We ran HSE06 on tin incorporated on the indium sublattice (14-fold site) in Ca4MgIn3 intermetallic [R-3m, #166] (1 in every 12 substituted) and found that its ΔE_sub is -0.45 eV.
When silicon incorporated on the gallium sublattice (4-fold site) in Y2AgCu4Ga3 intermetallic [C222, #21] (1 in every 9 substituted) is calculated with PET-OMat-S (machine-learned potential), the ΔE_sub is 0.04 eV.